r²SCAN gives ordered Ta1.5Nb1.5In (#107) a bulk modulus of 159 GPa.

MACE-MPA-0 (machine-learned potential) predicts that K4NiPdS4 (C2/m) has a bulk modulus of 34 GPa.